Computed values

When a complex of the oxygen self-interstitial and the hydrogen interstitial in bixbyite diindium trioxide in Ia-3 (charge 0, spin 1/2, about C1 symmetry, nucleus: In with 6 O at 2.13 to 2.26 Å, 2.5 Å from the atom with the most spin) is calculated with DD-PBE0 on HSE06 geometries (remark: this charge is never the stable one), the ¹¹⁵In nuclear quadrupole coupling constant is 162 MHz and the spin-up minus spin-down electron count in the atom's Voronoi cell is -0.004 electrons.